Simulation summary

Compound  System  Theory  Remark  Energy change on moving the solute from its most stable bulk Cu site to the most stable segregation site (negative if bound) [eV]
sulfur at a Σ7 (321)[-111] symmetrical tilt grain boundary in face-centered cubic copper  1.05 solute atoms per nm²  GGA-PBEsol  the same calculation in r2SCAN missed its lab check  -1.02